We ran SevenNet-0 (machine-learned potential) on Cs2HfF6 [Fm-3m] and found that its aggregate compressional wave velocity VP is 2.099 km s⁻¹, its shear sound speed (polycrystalline) is 1.051 km s⁻¹ and its Debye characteristic temperature from elastic data is 123.3 K.
When Bi4Cu3Mg3 [P-43m, no. 215] is calculated with PET-OMat-S (machine-learned potential), the aggregate compressional wave velocity VP is 2.605 km s⁻¹, the shear sound speed (polycrystalline) is 0.522 km s⁻¹ and the Debye characteristic temperature from elastic data is 58.87 K.